DFT results

compound	case	functional	remark	ionization potential [eV]
SnSiS₂Se₂	free-standing 2D crystal, +2.4% biaxial strain in its plane	HSE06@PBE	doubtful	6.39
MnBi₂S₄	free-standing 2D crystal	HSEsol	-	6.22
ZrPtS₂Se₂	free-standing 2D crystal	HSE06@PBE	doubtful	6.28
BiSb₃Te₆	free-standing 2D crystal	PBEsol	-	5.18
MnCl₂	free-standing 2D crystal, on the lattice of MgCl2	HSE06	-	7.84
NiIBr	free-standing 2D crystal, +2% biaxial strain in its plane	PBE	doubtful	5.20
MgSn2O3	sheet, +2% uniaxial strain along a shortest lattice vector	HSE06@PBE	-	5.54
CaHgCl4	sheet	PBEsol	-	7.64
BiSbTe3	sheet, -1.5% biaxial strain in its plane	PBEsol	-	4.96
ZnO	free-standing 2D crystal	HSE06	-	5.23
Bi2In2SeTe5	sheet	PBEsol	doubtful	5.17
SnSe₂	free-standing 2D crystal, +2.4% uniaxial strain in its plane, at right angles to a shortest lattice vector, other dimensions held	WC	-	6.02
CoNbS₄	free-standing 2D crystal, +1% uniaxial strain along a shortest lattice vector	PBE	-	5.27
WMoSe4	sheet	rev-vdW-DF2	-	5.32
HfSSe	free-standing 2D crystal	PBEsol	-	5.70
GeBi₂Te₄	free-standing 2D crystal	HSE06	-	5.57